| Compound | Symmetry | System | Functional | Result |
|---|---|---|---|---|
| NbPBr | P-6m2 | neutral missing niobium atom (V_Nb) (next to 6 Br), 24-atom simulation cell, -0.75% equibiaxial strain parallel to (0001) | r2SCAN+rVV10 | density of states within about 0.4 eV of the Fermi level 0.544 states/eV per atom |
| Cu2Co8TaTi | R3m | gold dopant on a cobalt site (Au_Co) (site 4 of 4), 12.5% Au doping | DFT (PBE) | density of states within about 0.4 eV of the Fermi level 1.118 states/eV per atom; spin polarisation near the Fermi level -38.77 %; net spin moment of the cell 4.806 μB; largest spin moment on one atom 1.123 μB |
| YAl2 | Fd-3m | - | SCAN | density of states within about 0.4 eV of the Fermi level 0.471 states/eV per atom |
| Au2Ag | P-3m1 | neutral O interstitial, 27-atom cell | DFT-LDA | density of states within about 0.4 eV of the Fermi level 0.312 states/eV per atom |